Computed values

the reaction Ti(NH2)Br* → Ti(NH2)* + Br* on N/Ti-terminated TiN(100) by harmonic transition-state theory on r2SCAN+rVV10//rev-vdW-DF2 (remark: the same calculation in rev-vdW-DF2 missed its lab check on barriers) => log10 of the forward rate constant in s⁻¹ (200 °C) -3.6, log10 of the forward rate constant in s⁻¹ (300 °C) -0.7, log10 of the forward rate constant in s⁻¹ (400 °C) 1.3, log10 of the backward rate constant in s⁻¹ (300 °C, per site at unit coverages) 11.4
Ru in P63/mmc, free-standing 0.86 nm diameter [10-10] nanowire, 20 atoms per repeat, 300 K, current along the wire by PBEsol on rescaled r2SCAN geometries (remark: not checked against measurements; functionals differ widely on its moments) => ballistic conductance 6.36 G₀, ballistic conductance per cross-sectional area 0.864 ×10¹⁵ S/m², ratio to the bulk's ballistic conductance per area 0.609, ratio to the bulk's conductivity (at the same constant relaxation time) 0.185, share of the ballistic conductance in the majority spin channel 53 %
an adlayer of SiCl on Si-terminated tetragonal WSi2(112), 1.24 nm² cell by optB88-vdW//rev-vdW-DF2 (remark: not checked against measurements) => mean formation energy per adsorbate (0.8 per nm², against SiH4(g), HCl(g) and H2(g)) -1.08 eV, mean formation energy per adsorbate (3.2 per nm², against SiH4(g), HCl(g) and H2(g)) -1.23 eV, mean formation energy per adsorbate (8.0 per nm², against SiH4(g), HCl(g) and H2(g)) -1.18 eV
Si(100)-(2×1), with one Cl on each dimer atom, etch step (*Si)2SiCl2 + Cl2(g) → (*Si)SiCl3 + *SiCl (Cl2 breaking the Si-Si back bond; once the site has reacted with 1 Cl2), 1.18 nm² cell by RPBE//r2SCAN+rVV10 (remark: r2SCAN+rVV10 missed its lab check on barriers; a lower path may exist; includes the strain of a crowded layer) => activation barrier (from the adsorbed state) 1.16 eV, transition-state energy (relative to the separated reactants) 1.30 eV, reverse barrier 2.78 eV, overall barrier (largest rise from any state to a later one) 1.30 eV
Σ25 (534)[11-2] symmetric tilt grain boundary in CsCl-type IrAl by r2SCAN + Landauer transport (remark: this method missed its lab check on pure metals' clean boundaries; may not be converged) => specific resistance 8.91 fΩ m², mean electron reflection probability 73.4 %, Landauer conductance per area 0.08239 ×10¹⁵ S/m²
gas-phase reaction BCl2(NHiPr) → BCl2 + NHiPr by a collision-limit estimate on r2SCAN-D4//PBE0-D3(BJ) (remark: not checked against measurements) => log10 of an upper bound on the high-pressure rate constant in s⁻¹ (200 °C) -36.6, log10 of an upper bound on the high-pressure rate constant in s⁻¹ (300 °C) -26.7, log10 of an upper bound on the high-pressure rate constant in s⁻¹ (400 °C) -19.7
elementary step CHCHC* + * → CHC* + CH* on Al-terminated RuAl(100) by harmonic transition-state theory on rev-vdW-DF2 (remark: this method missed its lab check on barriers) => log10 of the forward rate constant in s⁻¹ (200 °C) -3.6, log10 of the forward rate constant in s⁻¹ (300 °C) -0.6, log10 of the forward rate constant in s⁻¹ (400 °C) 1.6, log10 of the backward rate constant in s⁻¹ (300 °C, per site at unit coverages) 6.7
Au adatom adsorbed above the outer S atomic plane of free-standing monolayer Janus 2H-MoSSe by dielectric-dependent range-separated hybrid r2SCAN (remark: such values missed their lab check) => transition level above valence band (+1/0) 1.02 eV, transition level below conduction band (+1/0) 1.57 eV, transition level relative to the vacuum level (+1/0) -5.31 eV, transition level above valence band (0/-1) 2.41 eV, transition level below conduction band (0/-1) 0.18 eV, transition level relative to the vacuum level (0/-1) -3.92 eV
InGaZnO₄ (amorphous, quench rate = 270 K/ps), Zn atom (bonded to 4 O at 1.92 to 2.15 Å), defect-free quenched configuration #1 by DFT-r2SCAN (remark: such values missed their lab check; a learned potential made the glass) => quadrupole coupling C_Q of ⁶⁷Zn 27.4 MHz, field-gradient asymmetry η 0.62
polar o-phase ZrO₂ with Ce replacing 12.5% of the cations plane by plane, in adjacent cation planes normal to its a axis, stress-free Zr₂₈Ce₄O₆₄ supercell, uniform polarization switching with interchange of the polar and nonpolar layers by DFT (LDA) (remark: not checked against measurements) => switching barrier 18.2 meV per formula unit, energy of the reversed state relative to the start, with the dopants left in place -0.2 meV per formula unit, spontaneous polarization (half the charge switched along c) 51.7 μC/cm²
p(2×2)-O/Ir(111) (0.25 ML, fcc hollow), Zr atom (bonded to 4 Cl, and to O and Ir of the surface) of intact adsorbed ZrCl4, surface coverage 0.98 nm⁻² by RPBE ΔSCF on r2SCAN+rVV10 geometries (remark: not checked against measurements; less sure for a transition metal in a compound) => core-level Zr 3d5/2 binding-energy shift (relative to Zr bonded to 4 Cl in gaseous ZrCl4, after adding the adsorbate-free surface's work function) -2.68 eV
tetragonal (P42/nmc) ZrO2 with Ba on 6.25% of the cation sites and Mo on 6.25% of the cation sites, stress-free, one quasi-random Zr28Ba2Mo2O64 cell by DFT-HSE06 (remark: not checked against measurements; the tetragonal cell is distorted, and is tetragonal only on average) => calculated band gap (counting any defect levels) 3.83 eV
solid Hf(C5H5)2Cl2, molecular crystal, space group P-1, 4 formula units per primitive cell, hypothetical packing copied from the Zr analogue by PBE0-D4//rev-vdW-DF2 (remark: the same calculation in rev-vdW-DF2 missed its lab check on differences between like compounds; melting and decomposition are ignored; this method overstates metal-organics' vapor pressures, on average over tenfold) => log10 of the vapor pressure in Pa (25 °C) -1.0, log10 of the vapor pressure in Pa (100 °C) 2.3, log10 of the vapor pressure in Pa (150 °C) 3.9, log10 of the vapor pressure in Pa (200 °C) 5.1, sublimation temperature at a vapor pressure of 1 Torr 367 K
interstitial Te inside the layer of free-standing monolayer GaTe by dielectric-dependent range-separated hybrid r2SCAN (remark: the same atoms are lower as another defect; such values missed their lab check) => transition level above valence band (+1/0) 0.29 eV, transition level below conduction band (+1/0) 2.54 eV, transition level relative to the vacuum level (+1/0) -5.80 eV, transition level above valence band (0/-2) 2.57 eV, transition level below conduction band (0/-2) 0.26 eV, transition level relative to the vacuum level (0/-2) -3.52 eV
H-terminated Si₀.₅Ge₀.₅(100)-(2×1) surface with one H per dimer atom, etch step H(g) → H (on the site's own Si), with the surface's Ge-Si parted (the first reaction of H• near the Si-Ge dimer bond of (*Ge)(*GeH)(*Si)SiH), site with one Si atom initially bonded to one H (1.49 Å), one Si (2.36 Å) and two Ge (2.40, 2.45 Å), 1.22 nm² surface cell by r2SCAN+rVV10 (remark: one random arrangement of the alloy) => zero-point correction to the reaction energy (from the separated reactants to the product) 0.20 eV
β-MoGe₂, r2SCAN lattice parameters and atomic positions by r2SCAN + spin-orbit coupling + Boltzmann transport with a constant mean free path (remark: the same calculation in r2SCAN missed its lab check; the mean Hall coefficient's sign depends on the scattering that is assumed) => ordinary weak-field Hall coefficient at 295 K (negative if electron-like) (field along a) -24.0 ×10⁻¹⁰ m³/C, ordinary weak-field Hall coefficient at 295 K (negative if electron-like) (field along c) 41.5 ×10⁻¹⁰ m³/C, ordinary weak-field Hall coefficient at 295 K (negative if electron-like) (averaged over directions) -2.20 ×10⁻¹⁰ m³/C
clean (1̄11) face of HfO₂ in the monoclinic phase, surface O atom (bonded to 2 Hf, and to Mo of the adsorbate; 0.2 Å above the adsorbate-free surface's top heavy atom) beside the adsorbed product of the step MoO2Cl2 → MoO2Cl* + Cl*, surface coverage 0.76 nm⁻² by r2SCAN+rVV10 (remark: the product may have lower forms) => shortest bond length O-Hf 2.29 Å, longest bond length O-Hf 2.38 Å, bond length O-Mo (to the adsorbate) 1.84 Å
non-crystalline In-Zn oxide of metal composition In:Zn = 1:3, O atom (of a hydroxyl; neighbours Zn at 1.97 Å (which has 4 O), Zn at 1.99 Å (5 O), Zn at 2.02 Å (3 O); H at 1.014 Å; 1.01 Å from the defect) at interstitial H (charge -1; as a hydroxyl; nearest metals Zn at 2.2 Å, Zn at 2.3 Å, Zn at 2.4 Å, Zn at 2.6 Å and In at 2.8 Å) by DFT-r2SCAN (remark: not checked against measurements; a learned potential made the glass; it may ionize in a larger cell; metals trap two of the electrons, and in HSE06 such forms are almost never as stable as charge +1; without the cell's charged background, about 0.2 eV higher per unit of positive charge; with the core hole its sign may differ) => initial-state O 1s binding-energy shift (relative to its element's mean in the defect-free film) 0.21 eV, initial-state O 1s binding-energy shift (relative to the same atom without the defect) 0.20 eV
gas-phase dissociative electron attachment e⁻ + GaMe(NCO) → Ga(NCO)⁻ + CH3 by PBE0-D3(BJ)//ωB97X-D3(BJ) (remark: not checked against measurements) => thermochemical threshold energy at 0 K 0.58 eV
O-deficient site (V_O) with added S close to the a-HfO₂/a-In₂O₃ interface, z = 1.0 Å into amorphous HfO₂, with z = 0 at interface 1 by HISS (remark: one site in one model; not checked against measurements) => binding energy (positive if bound) relative to a free S atom (charge +1 before and after) 3.23 eV, binding energy (positive if bound) relative to a free S atom (charge 0 before and after) 5.72 eV
missing oxygen atom in amorphous In-Ga-Zn oxide with In, Ga and Zn in the atomic ratio 5:1:3, 168-atom supercell, sample 4, EF at the CBM, referenced to ½O₂ by DFT-r2SCAN (remark: a learned potential made the glass; not checked against measurements) => formation energy at the most stable site (charge 0) 2.83 eV
bare (111) face of copper, reaction Ru(EtCp)2 → C14H17Ru* + H* (by C-H scission; Ru(EtCp)2 = bis(ethylcyclopentadienyl)ruthenium) at a full inhibitor layer of HCOOH (bound by HCOOH → CHO2* + ½ H2; 6.7 per nm²), less one molecule per cell,, surface cell area 1.48 nm² by rev-vdW-DF2//r2SCAN+rVV10 (remark: not checked against measurements) => reaction energy (from the separated reactants to the adsorbed products) 0.84 eV
the fourth transition state in the aqueous cleavage of the Si-N bond of Si(NH2)2F-NHSiH3 (a cluster model of silicon nitride) by NH2OH (by its O), 3 further explicit waters, etchant at 1 mol/L, associative path; at this point: H transfer by B3LYP-D4/C-PCM => Si-N distance (bond to the leaving group) 1.729 Å, magnitude of the imaginary frequency 888 cm-1
amorphous In-Ga oxide (In:Ga = 1:2), Ga atom (with a share of the trapped electrons; neighbours O at 1.88, 1.97, 1.98 and 1.99 Å; nearest metal Ga at 2.72 Å; 1.74 Å from the defect) at an O vacancy (charge 0; the missing O was bonded to 1 In and 2 Ga; nearest metals Ga at 1.6 Å, Ga at 1.7 Å, In at 2.2 Å, In at 3.3 Å and Ga at 3.5 Å) by DFT-r2SCAN (remark: such values missed their lab check; a learned potential made the glass) => quadrupole coupling C_Q of ⁷¹Ga 23.1 MHz, field-gradient asymmetry η 0.78